Calculated properties

Formula & Case & Functional & Remark & Result \\
\hline
amorphous Si3N4 with 4.3 NH2 and 4.3 NH per nm² & reaction C2F3O2* + H2 → CF3COOH + H* at a full inhibitor layer of CF3COOH (bound by CF3COOH + NH2* → C2O2F3* + NH3; 3.4 per nm²), 1.16 nm² cell, gas at 10 Pa & transition-state theory on HSE06-D3(BJ)//r²SCAN+rVV10 & r2SCAN+rVV10 missed its lab check on layers' densities and losses; its edge-sharing tetrahedra may be unusually reactive; one patch of a glass that a learned potential made; the slab has a lower form & activation energy of the reaction from the adsorbed state, from the local Arrhenius slope at 250 °C 1.98 eV; log10[k(250 °C)/s⁻¹] for the adsorbed precursor state reacting -9.1; decadic logarithm of the reverse reaction rate constant, k in s⁻¹, at 250 °C -4.0; E_a for desorption of the gaseous product (Arrhenius, 250 °C) 0.76 eV; log10 k in s⁻¹ for the product desorption step at 250 °C 9.7; log10 of the fraction of impinging molecules that react at 250 °C -21.4 \\
a-Al2O3 (7.2 OH/nm²) & reaction O-H* + MoO2Cl2 → O-MoO2Cl* + HCl at a full inhibitor layer of benzotriazole (bound by benzotriazole + OH* → C6H4N3* + H2O; 3.6 per nm²), A = 1.11 nm², P = 10 Pa & transition-state theory on HSE06-D3(BJ)//r²SCAN+rVV10 & not checked against measurements; one patch of a glass that a learned potential made; the slab has a lower form; with estimated vibrations & activation energy of the reaction from the adsorbed state, from the local Arrhenius slope at 400 °C 1.50 eV; log10[k(400 °C)/s⁻¹] for the adsorbed precursor state reacting 0.1; decadic logarithm of the reverse reaction rate constant, k in s⁻¹, at 400 °C 8.8; E_a for desorption of the gaseous product (Arrhenius, 400 °C) 0.45 eV; log10 k in s⁻¹ for the product desorption step at 400 °C 12.7; log10 of the fraction of impinging molecules that react at 400 °C -12.9 \\
a-SiO2 (4.1 OH/nm²) & reaction O-H* + butanal → O-(butanal·H)*, A = 1.45 nm², P = 10 Pa & transition-state theory on rev-vdW-DF2//r²SCAN+rVV10 & this method missed its lab check on sticking probabilities; one patch of a glass that a learned potential made; the slab has a lower form & activation energy of the reaction from the adsorbed state, from the local Arrhenius slope at 250 °C 1.09 eV; log10[k(250 °C)/s⁻¹] for the adsorbed precursor state reacting 1.9; decadic logarithm of the reverse reaction rate constant, k in s⁻¹, at 250 °C 7.6; log10 of the forward rate per site in s⁻¹ at 250 °C, ignoring the reverse reaction -1.7 \\
a-HfO2 (6.7 OH/nm²) & reaction O-H* + GeH4 → O-GeH3* + H2, A = 1.19 nm², P = 10 Pa & transition-state theory on optB88-vdW//r²SCAN+rVV10 & r2SCAN+rVV10 missed its lab check on sticking probabilities; one patch of a glass that a learned potential made & activation energy of the reaction from the adsorbed state, from the local Arrhenius slope at 250 °C 1.48 eV; log10[k(250 °C)/s⁻¹] for the adsorbed precursor state reacting -4.0; decadic logarithm of the reverse reaction rate constant, k in s⁻¹, at 250 °C -2.4; log10 of the fraction of impinging molecules that react at 250 °C -14.8 \\